DFT results

Task: estimate the r²SCAN+rVV10 result for the reaction OH* + HCOOH → O2CH* + H2O (surface group's replacement) on hydroxylated (111) surface of bixbyite-type In2O3, bearing 3.4 bridging OH groups per square nanometre (1.78 nm² cell) (remark: the product isn't quite the equation's).
Answer: length of the newly formed In-O bond in the product 2.22 angstrom

Q: What does r²SCAN+rVV10 give for the reaction O-H* + In(NMe2)3 → O-In(NMe2)2* + HNMe2 (first ligand exchange) on hydroxylated β-Ga2O3(010) surface (5.8 terminal OH nm⁻², 5.8 bridging OH nm⁻²) (1.37 nm² cell)?
A: The length of the newly formed In-O bond in the product is 2.18 angstrom.